Simulation summary

When LiRhS₂ (P3̄m1, #164) is calculated with WC, the direction-averaged hole mass mh (harmonic mean) is 1.187 m0.
When NaCuS (P-6m2) is calculated with LDA (remark: doubtful: the gap is so narrow that the bands may be inverted), the direction-averaged hole mass mh (harmonic mean) is 0.395 m0.
When AgAl₃As₂Te₂ (P4̄m2, #115) is calculated with GGA-PBEsol (remark: doubtful), the direction-averaged hole mass mh (harmonic mean) is 0.593 m0.
When BaBeHSb (P3m1, #156) is calculated with TASK, the direction-averaged hole mass mh (harmonic mean) is 0.405 m0.
When CaSiSeO6 (P312) is calculated with SOGGA11 (remark: doubtful), the direction-averaged hole mass mh (harmonic mean) is 3.601 m0.
We ran optB88-vdW on AgSeTeY (Cmm2, #35) and found that its direction-averaged hole mass mh (harmonic mean) is 0.471 m0 and its enthalpy of mixing ΔH_mix from the P4̄21m end members YAgSe₂ and YAgTe₂ is 8.755 meV/atom.
When CdIn2SiAs4 (I-42m) is calculated with r2SCAN+rVV10, the direction-averaged hole mass mh (harmonic mean) is 0.132 m0.
We ran mTASK on LaNbSe4 (C2/c) and found that its direction-averaged hole mass mh (harmonic mean) is 0.330 m0.
We ran HSE on Cd₃Hg₂Se₄Te₂Zn (Cm, #8) and found that its direction-averaged hole mass mh (harmonic mean) is 0.139 m0 and its enthalpy of mixing ΔH_mix from the P3m1 end members Cd₂HgSe₂Te and Zn₂HgSe₂Te is 6.634 meV/atom.
When BeLiP (P4/nmm, #129) (+1.5% uniaxial strain along [001]) is calculated with PBEsol+D3(BJ), the direction-averaged hole mass mh (harmonic mean) is 0.345 m0, the strain energy Es is 0.949 meV/atom and the σ (uniaxial, tension positive) is 1.832 GPa.
When CsO4Br (F-43m) is calculated with PBEsol+D3(BJ) (remark: doubtful), the direction-averaged hole mass mh (harmonic mean) is 2.966 m0.
We ran mTASK on BaLa₂Se₄ (Fd3̄m, #227) and found that its direction-averaged hole mass mh (harmonic mean) is 1.017 m0.
When Au₂IK₃ (P4/mmm, #123) is calculated with vdW-DF3-opt1 (remark: doubtful: the gap is so narrow that the bands may be inverted), the direction-averaged hole mass mh (harmonic mean) is 0.226 m0.
We ran GGA-PBEsol on ordered In₀.₅Ga₀.₅S (C2/c, #15) and found that its direction-averaged hole mass mh (harmonic mean) is 0.466 m0, its shear modulus (VRH average) is 10.79 GPa, its Young's modulus (Voigt–Reuss–Hill average) is 27.99 GPa, its highest Γ-point phonon frequency of the simulation cell is 376.3 cm^-1, its isotropic Poisson ratio (VRH) is 0.297 and its polycrystalline longitudinal sound velocity is 2.903 km s⁻¹.
When Rb2PBr5 (I4mm) is calculated with rMGGAC, the direction-averaged hole mass mh (harmonic mean) is 2.376 m0.
When HgKTeTl (F4̄3m, #216) is calculated with MS-B86bl, the direction-averaged hole mass mh (harmonic mean) is 1.124 m0.
We ran HSE on Br₄IIn₄Tl (Imm2, #44) (remark: doubtful) and found that its direction-averaged hole mass mh (harmonic mean) is 0.335 m0.
We ran HLE17 on SrPbTeO6 (P312) and found that its direction-averaged hole mass mh (harmonic mean) is 5.241 m0.
We ran r²SCAN on SrSbS2Cl (C2/m) and found that its direction-averaged hole mass mh (harmonic mean) is 2.374 m0.
When As₄Cd₂SiSn (I4̄, #82) is calculated with r²SCAN, the direction-averaged hole mass mh (harmonic mean) is 0.115 m0, the shear modulus (VRH average) is 29.58 GPa, the Young's modulus (Voigt–Reuss–Hill average) is 76.47 GPa, the highest Γ-point phonon frequency of the simulation cell is 372.2 cm^-1, the isotropic Poisson ratio (VRH) is 0.293 and the polycrystalline longitudinal sound velocity is 4.350 km s⁻¹.
When CdTe₆Zn₅ (R3m, #160) is calculated with r²SCAN, the direction-averaged hole mass mh (harmonic mean) is 0.335 m0.
We ran LDA on Al₂LiO₆Ta (Pnnm, #58) and found that its direction-averaged hole mass mh (harmonic mean) is 1.663 m0.
When NaO₄PPt (I4/mcm, #140) is calculated with WC (remark: doubtful), the direction-averaged hole mass mh (harmonic mean) is 4.746 m0.
We ran r²SCAN on GaO₄Ta (Cmmm, #65) and found that its direction-averaged hole mass mh (harmonic mean) is 1.735 m0, its shear modulus (VRH average) is 111.1 GPa, its Young's modulus (Voigt–Reuss–Hill average) is 285.5 GPa, its isotropic Poisson ratio (VRH) is 0.284 and its polycrystalline longitudinal sound velocity is 6.808 km s⁻¹.